First-principles data

- ordered Cd₀.₅Zn₀.₅O (Pna2₁), electron self-trapping: r2SCAN meta-GGA (remark: no self-trapped carrier was found) trapping energy 0.00 eV
- Ba₂Y(CO₃)₂F₃ (Pbcn), point defect Zr_Y: r2SCAN with HSE06 band edges transition level above valence band (+1/0) 5.31 eV, transition level below conduction band (+1/0) 2.05 eV, transition level above valence band (0/-1) 5.87 eV, transition level below conduction band (0/-1) 1.49 eV, transition level above valence band (-1/-3) 6.19 eV, transition level below conduction band (-1/-3) 1.17 eV
- low-temperature monoclinic BaBiO₃ (P2₁/c): r2SCAN with HSE06 band edges p type limit above valence band 0.14 eV, n type limit below conduction band -0.38 eV
- Sb₄Te₂S (R3̄m), (0001) face, outermost layer Sb, subsurface Sb and, on the other side, outermost layer Te, subsurface Sb: r2SCAN+rVV10 mean surface energy 0.18 J/m², cleavage energy 22.4 meV/Å², mean tensile surface stress averaged over directions 0.6 N/m
- MgZr₃N₄ (I4/mmm): r2SCAN meta-GGA nearest neighbours (Mg–N) 2.24 Å, nearest neighbours (Zr–N) 2.26 Å
- ordered Hg₀.₅Cd₀.₅Te (P3m1), point defect V_Cd, at the allowed chemical potentials that minimize its formation energy: r2SCAN+rVV10 with HSE06 band edges (remark: further charges may be stable) formation energy with Fermi level in mid gap 1.20 eV
- ScTi₅N₄ (C2/m), (100) face, outermost layer ScTiN₂, subsurface Ti: r2SCAN meta-GGA work function 2.56 eV
- rh-In₂O₃, (011̄2) face, outermost layer O, subsurface In, from the bulk band edges: r2SCAN meta-GGA ionization energy 6.54 eV; vs lab value: In2O3 (Ia-3): ionisation energy = 8.15 eV
- LaTi₀.₅Cr₁.₅Al₂₀ (Fd3̄m), substitutionally disordered alloy: r2SCAN meta-GGA formation energy -0.17 eV/atom
- Co₂Ta₉S₆ (P6̄2m), (101̄1) face, outermost layer Ta (out of TaS), subsurface S (out of TaS) and Co: r2SCAN meta-GGA work function 3.90 eV
- Cu2MoO4 (Fddd), self-trapped electron: r2SCAN meta-GGA trapping energy 0.21 eV, level below conduction band 0.75 eV, distortion energy 0.54 eV, hopping barrier 0.14 eV
- TmMoO4F (C2/m), F on O's site, site 4i at 0.26 0 0.45: r2SCAN with HSE06 band edges (remark: further charges may be stable) unpaired electrons (charge +1) 0.00, unpaired electrons (charge 0) 1
- orthorhombic BeSiN₂, point defect Al_Si: r2SCAN with HSE06 band edges (remark: further charges may be stable) unpaired electrons (charge 0) 1, unpaired electrons (charge -1) 0.00
- α-SrAl₂O₄, point defect Oᵢ, at the allowed chemical potentials that minimize its formation energy: r2SCAN with HSE06 band edges formation energy with Fermi level at valence band top (charge +2) 1.96 eV, formation energy with Fermi level at valence band top (charge +1) 1.74 eV, formation energy with Fermi level at valence band top (charge 0) 2.44 eV, formation energy with Fermi level at valence band top (charge -1) 5.18 eV, formation energy with Fermi level at valence band top (charge -2) 8.21 eV
- BeGeSb₂ (I4̄2d), (101) face, outermost layer a half-occupied layer of Sb, subsurface Be: r2SCAN+rVV10 outer atoms move out from slab middle (Sb) -0.11 Å
- spinel Y₂MgS₄, point defect Ca_Y, at the allowed chemical potentials that minimize its formation energy: r2SCAN with HSE06 band edges (remark: further charges may be stable) formation energy with Fermi level at valence band top (charge +1) 1.79 eV, formation energy with Fermi level at valence band top (charge 0) 1.61 eV, formation energy with Fermi level at valence band top (charge -1) 2.11 eV
- ferroelectric orthorhombic ZrO₂, point defect Mg_Zr: r2SCAN with HSE06 band edges (remark: further charges may be stable) zero phonon line (electron capture at charge 0) 4.05 eV, relaxation energy (electron capture at charge 0) 3.60 eV, mean phonon energy (electron capture at charge 0) 54 meV, lower bound on the Huang Rhys factor (electron capture at charge 0) 66.2, classical barrier to nonradiative capture (electron capture at charge 0) 0.01 eV
- C₄₀H₂₄N₂Ni₂O₁₀ (P1̄): r2SCAN+rVV10 layer spacing in the crystal 7.08 Å, shortest contact between layers 2.36 Å
- K₆Na₃GaSb₄ (P6₃/mmc), point defect Mg_Na: r2SCAN+rVV10 with HSE06 band edges (remark: further charges may be stable) unpaired electrons (charge +1) 0.00, unpaired electrons (charge 0) 1
- SrLa₂S₂F₄ (I4/mmm), point defect Zr_La: r2SCAN with HSE06 band edges (remark: further charges may be stable) emission width at 300 K (hole capture at charge 0) 0.42 eV
- Tm₂(C₂O₄)₃·6H₂O (P1̄), (1̄21) face, outermost layer TmC₂O₆H₅, subsurface CO₃H, from the bulk band edges: HSE06 hybrid DFT (remark: 4f levels left out) electron affinity 3.09 eV
- Ba2CoWO6 (Fm-3m), (100) surface, ending in half a plane of Ba over O: r2SCAN+U surface energy 1.20 J/m2
- hexagonal Na₃Bi (P6₃/mmc), (101̄0) face, outermost layer a half-occupied layer of Na, subsurface Na₂Bi: r2SCAN+rVV10 outer atoms move out from slab middle (Na) -0.07 Å
- C₂₂H₂₄CuN₄O₄ (P1̄), (111) face, outermost layer H, subsurface a half-occupied layer of H, a half-occupied layer of H and NH: r2SCAN+rVV10 tensile surface stress averaged over directions 0.0 N/m
- C₈H₄ClN₂OTl (P2₁/c), (011) face, outermost layer N (out of ON), subsurface a half-occupied layer of C, TlCl, O, O (out of ON) and C: r2SCAN+rVV10 surface energy 0.33 J/m2
- In3AlAs4 (P-43m), (210) surface, ending in half a plane of As over 2 In and, on the other side, ending in half a plane of As over As and InAl: r2SCAN+rVV10 mean surface energy 1.03 J/m², mean tensile surface stress averaged over directions 1.4 N/m
- AgCuIn₂Te₄ (I4̄), (101) face, outermost layer Te, subsurface In, Te and In, from the bulk band edges: HSE06 hybrid DFT electron affinity 4.37 eV
- ThCr2Si2-type BaRu₂As₂, (103) face, outermost layer Ru, subsurface As: r2SCAN meta-GGA surface energy 1.15 J/m2
- alpha-ZrI₂ (P2₁/m), point defect Te_I, 2e site (0.95, 0.25, 0.65): r2SCAN+rVV10 with HSE06 band edges transition level above valence band (0/-1) 0.48 eV, transition level below conduction band (0/-1) 0.17 eV
- KZn₄P₃ (R3̄m), point defect Hᵢ, at the allowed chemical potentials that minimize its formation energy: r2SCAN with HSE06 band edges formation energy with Fermi level at valence band top (charge +1) 0.85 eV, formation energy with Fermi level at valence band top (charge -1) 2.35 eV
- downeyite (SeO₂), point defect V_O, 8h site at (0.06, 0.83, 0): r2SCAN+rVV10 with HSE06 band edges (remark: further charges may be stable; The perfect crystal gains by a distortion that a defect or a carrier set off in another calculation, so it is probably unstable at 0 K, and these numbers are for the undistorted form) emission width at 300 K (electron capture at charge +1) 0.59 eV
- WO2Cl2 (Pmc21), self-trapped hole: r2SCAN+rVV10 trapping energy 0.69 eV, level above valence band 1.83 eV, distortion energy 1.14 eV, hopping barrier 0.13 eV